First-principles data

With AMSET without the carriers' screening of phonons (r²SCAN's bands fitted to HSE06's, with spin-orbit coupling), we obtain for Co3Nb2MgSb3 [#44] (temperature: 600, bands: hse06, carriers: holes, doping: 19) a hole mobility at 600 K (AMSET) of 10 cm²/Vs, an AMSET hole mobility along the second-best axis at 600 K of 6 cm²/Vs, a polar optical phonon (POP) fraction of intrinsic hole scattering at 600 K of 92 %, an intrinsic hole–polar-phonon scattering rate at 600 K of 92.0 per ps, an AMSET-calculated mobility at 600 K for a hole concentration of 10¹⁹ cm⁻³ of 9 cm²/Vs and an AMSET electrical conductivity at 600 K for a hole concentration of 10¹⁹ cm⁻³ of 14 S/cm.
With AMSET without the carriers' screening of phonons (r²SCAN's bands fitted to HSE06's, with spin-orbit coupling), we obtain for PtPbS [#198] (temperature: 600, bands: hse06, carriers: holes, doping: 19) a hole mobility at 600 K (AMSET) of 184 cm²/Vs, an AMSET hole mobility along the second-best axis at 600 K of 184 cm²/Vs, a polar optical phonon (POP) fraction of intrinsic hole scattering at 600 K of 86 %, an intrinsic hole–polar-phonon scattering rate at 600 K of 24.1 per ps, an AMSET-calculated mobility at 600 K for a hole concentration of 10¹⁹ cm⁻³ of 170 cm²/Vs and an AMSET electrical conductivity at 600 K for a hole concentration of 10¹⁹ cm⁻³ of 365 S/cm.
With AMSET without the carriers' screening of phonons (r²SCAN's bands fitted to HSE06's, with spin-orbit coupling), we obtain for Zn2Si2SbAs3 [#5] a hole mobility at 600 K (AMSET) of 173 cm²/Vs, an AMSET power factor S²σ at optimal hole doping at 600 K of 38.0 μW/(cm K²), a Seebeck coefficient calculated with AMSET at 600 K and a hole concentration of 10¹⁹ cm⁻³ of 349 uV/K, a dimensionless figure of merit at 600 K, optimized over hole concentration, for an assumed phonon thermal conductivity of 1.10, an AMSET hole mobility along the second-best axis at 600 K of 166 cm²/Vs and an intrinsic hole–polar-phonon scattering rate at 600 K of 21.1 per ps.
With AMSET without the carriers' screening of phonons (r²SCAN's bands fitted to HSE06's, with spin-orbit coupling), we obtain for ZnCdSbAs [#14] a hole mobility at 600 K (AMSET) of 71 cm²/Vs, an AMSET power factor S²σ at optimal hole doping at 600 K of 25.6 μW/(cm K²), a Seebeck coefficient calculated with AMSET at 600 K and a hole concentration of 10¹⁹ cm⁻³ of 335 uV/K, a dimensionless figure of merit at 600 K, optimized over hole concentration, for an assumed phonon thermal conductivity of 0.80, an AMSET hole mobility along the second-best axis at 600 K of 69 cm²/Vs and an intrinsic hole–polar-phonon scattering rate at 600 K of 51.1 per ps.
Calculations on PbCsP [#186] (temperature: 600, bands: hse06, carriers: holes, doping: 19) with AMSET without the carriers' screening of phonons (r²SCAN's bands fitted to HSE06's, with spin-orbit coupling) yield a hole mobility at 600 K (AMSET) of 30 cm²/Vs, an AMSET hole mobility along the second-best axis at 600 K of 21 cm²/Vs, a polar optical phonon (POP) fraction of intrinsic hole scattering at 600 K of 94 %, an intrinsic hole–polar-phonon scattering rate at 600 K of 96.7 per ps, an AMSET-calculated mobility at 600 K for a hole concentration of 10¹⁹ cm⁻³ of 24 cm²/Vs and an AMSET electrical conductivity at 600 K for a hole concentration of 10¹⁹ cm⁻³ of 38 S/cm.
Calculations on AlAuGeTe4 [#82] (temperature: 600, bands: hse06, carriers: holes, doping: 19) with AMSET without the carriers' screening of phonons (r²SCAN's bands fitted to HSE06's, with spin-orbit coupling) yield a hole mobility at 600 K (AMSET) of 78 cm²/Vs, an AMSET hole mobility along the second-best axis at 600 K of 82 cm²/Vs, a polar optical phonon (POP) fraction of intrinsic hole scattering at 600 K of 88 %, an intrinsic hole–polar-phonon scattering rate at 600 K of 39.0 per ps, an AMSET-calculated mobility at 600 K for a hole concentration of 10¹⁹ cm⁻³ of 55 cm²/Vs and an AMSET electrical conductivity at 600 K for a hole concentration of 10¹⁹ cm⁻³ of 88 S/cm.